Calculated properties

| crystal | system | functional | remark | log10 of the rate constant of the reaction from the adsorbed state in s⁻¹ (250 °C) |
|---|---|---|---|---|
| dried a-SiO$_{2}$ with strained, exposed Si sites and 1.4 free OH/nm² | reaction [C4H9S]* + Hf(NMe2)4 → NMe2* + [C4H9S]Hf(NMe2)3 (Hf(NMe2)4 = tetrakis(dimethylamido)hafnium) at a full inhibitor layer of butanethiol (bound by BuSH → C4H9S* + H*; 0.7 per nm²), 1.45 nm² cell, gas at 10 Pa | transition-state theory on optB88-vdW//r²SCAN+rVV10 | not checked against measurements; an unconfirmed saddle; one patch of a glass that a learned potential made; the slab has a lower form; with estimated vibrations | -2.4 |